r2SCAN meta-GGA predicts that a helium interstitial defect in yttrium iridium carbide (Y3IrC) in No. 63 (remark: in a cell of 20 atoms) has an E_bind (single He interstitial) of -1.08 eV and an excess volume of the cell with one added He atom over the pristine cell of 3.1 Å3.
r2SCAN meta-GGA predicts that a helium interstitial defect in Zr-Nb-Ga compound Zr3Nb2Ga3 in No. 193 has an E_bind (single He interstitial) of -2.10 eV, an excess volume of the cell with one added He atom over the pristine cell of 8.1 Å3 and a change in total magnetic moment of the cell on adding one He atom of 0.00 Bohr magnetons.
r2SCAN meta-GGA predicts that a helium interstitial defect in La2N3H3 in No. 2 has an E_bind (single He interstitial) of -0.21 eV, an excess volume of the cell with one added He atom over the pristine cell of 2.4 Å3 and a change in total magnetic moment of the cell on adding one He atom of 0.00 Bohr magnetons.
r2SCAN meta-GGA gives a helium interstitial defect in hafnium indium nitride (Hf2In2N) in No. 166 an E_bind (single He interstitial) of -1.99 eV, an excess volume of the cell with one added He atom over the pristine cell of 8.2 Å3 and a change in total magnetic moment of the cell on adding one He atom of 0.00 Bohr magnetons.
MS2 predicts that a helium interstitial defect in Pd6SiAs in No. 26 (remark: in a cell of 16 atoms) has an E_bind (single He interstitial) of -2.49 eV and an excess volume of the cell with one added He atom over the pristine cell of 8.4 Å3.
r2SCAN meta-GGA predicts that a helium interstitial defect in sodium vanadium nitride (NaVN2) in No. 146 has an E_bind (single He interstitial) of -0.06 eV, an excess volume of the cell with one added He atom over the pristine cell of 0.4 Å3 and a change in total magnetic moment of the cell on adding one He atom of 0.00 Bohr magnetons.
r2SCAN meta-GGA predicts that a helium interstitial defect in magnesium hafnium nitride (Mg2Hf4N) in No. 164 (remark: in a cell of 21 atoms) has an E_bind (single He interstitial) of -2.00 eV and an excess volume of the cell with one added He atom over the pristine cell of 6.4 Å3.
r2SCAN meta-GGA predicts that a helium interstitial defect in sodium lanthanum zirconium oxide (NaLaZr7O16) in No. 146 (remark: in a cell of 25 atoms) has an E_bind (single He interstitial) of -0.85 eV and an excess volume of the cell with one added He atom over the pristine cell of 2.4 Å3.
r2SCAN meta-GGA gives a helium interstitial defect in ZrCuSiAs in No. 129 (remark: in a cell of 16 atoms) an E_bind (single He interstitial) of -2.56 eV and an excess volume of the cell with one added He atom over the pristine cell of 12.1 Å3.
r2SCAN meta-GGA gives interstitial He in Ni7PtSi8 in P-1 an E_bind (single He interstitial) of -3.47 eV, an excess volume of the cell with one added He atom over the pristine cell of 6.7 Å3 and a change in total magnetic moment of the cell on adding one He atom of 0.00 Bohr magnetons.
r2SCAN meta-GGA predicts that a helium interstitial defect in hafnium nitride (Hf9N10) in No. 12 has an E_bind (single He interstitial) of -0.73 eV, an excess volume of the cell with one added He atom over the pristine cell of 1.7 Å3 and a change in total magnetic moment of the cell on adding one He atom of 0.00 Bohr magnetons.
r2SCAN meta-GGA predicts that a helium interstitial defect in LuRhO3 perovskite (remark: in a cell of 20 atoms) has an E_bind (single He interstitial) of -1.96 eV and an excess volume of the cell with one added He atom over the pristine cell of 5.6 Å3.
r2SCAN meta-GGA gives a helium interstitial defect in actinium oxide (AcO) in No. 225 an E_bind (single He interstitial) of -1.59 eV, an excess volume of the cell with one added He atom over the pristine cell of 6.8 Å3 and a change in total magnetic moment of the cell on adding one He atom of 0.00 Bohr magnetons.
r2SCAN meta-GGA gives a helium interstitial defect in Al4CON2 in No. 121 an E_bind (single He interstitial) of -2.36 eV, an excess volume of the cell with one added He atom over the pristine cell of 3.8 Å3 and a change in total magnetic moment of the cell on adding one He atom of 0.00 Bohr magnetons.
r2SCAN meta-GGA predicts that a helium interstitial defect in ZrNiSiTe in No. 129 (remark: in a cell of 16 atoms) has an E_bind (single He interstitial) of -2.29 eV and an excess volume of the cell with one added He atom over the pristine cell of 9.4 Å3.
r2SCAN meta-GGA gives a helium interstitial defect in potassium hafnium niobium nitride (KHf4Nb2N9) in No. 5 an E_bind (single He interstitial) of -0.04 eV, an excess volume of the cell with one added He atom over the pristine cell of 1.9 Å3 and a change in total magnetic moment of the cell on adding one He atom of 0.00 Bohr magnetons.